Simulation summary

* P1 S1 Y1 Zn1, bromine incorporated on the sulfur sublattice (BrS) in a sheet, sublattice concentration 1/8: HLE17 calculated widest gap in the density of states around E$_{F}$ 1.511 eV, calculated energy gap between occupied and unoccupied states 0.000 eV
* Ti2ZrMoSe8, neutral Ti vacancy in a sheet, 24-atom cell: DFT (PBEsol) WF 5.51 eV
* tetragonal Ag1 W4 in I4/m, copper incorporated on the silver sublattice (CuAg), sublattice concentration 1/5: DFT (r2SCAN) lattice parameter along the a axis 7.074 Å, lattice parameter c 3.197 Å, mean dopant-site bond length (CN = 14) 2.914 Å, per-atom volume change ΔV/V$_{0}$ -1.080 %
* tetragonal Ba1 Bi1 Li1 in P4/nmm: DFT (r2SCAN) (remark: doubtful: it includes the strain energy of another functional's geometry) ΔE$_{f}$ -1.03 eV/atom
* Y4ZnSe3 in I4/mmm, neutral Zn vacancy, 32-atom cell, from the pure elements: vdW-DF (remark: doubtful: it includes the strain energy of another functional's geometry) ΔE$_{f}$ 1.63 eV
* monoclinic Cs1 Se2 V1(001) in C2/c, t$_{film}$ = 5.3 Å: DFT (r2SCAN) highest spin magnetic moment among all atomic sites 1.865 μ_B
* tetragonal Nb1 Ni1 Si2(100) in P4/nmm, t$_{film}$ = 8.9 Å: DFT (PBEsol) magnetic moment 0.00 μB per atom
* rhombohedral Cd4 Se1 Te4 Zn1(11-20) in R3m, t$_{film}$ = 6.7 Å: DFT (PBEsol) electron affinity (EA) 3.83 eV